DFT results

WC run on HfRuRhAl (space group F-43m, cubic) finished: density of states N(E) averaged over approximately E_F ± 0.2 eV = 0.076 states/eV per atom
GGA-PBEsol run on BeZn5S4Se2 (space group P3m1, trigonal) finished: second-order elastic constant C13 = 43.70 GPa, second-order elastic constant C33 = 147.5 GPa, second-order elastic constant C44 = 30.06 GPa, ν_H = 0.299, longitudinal acoustic velocity (polycrystalline average) = 5.253 km s⁻¹, v_t (polycrystal) = 2.811 km s⁻¹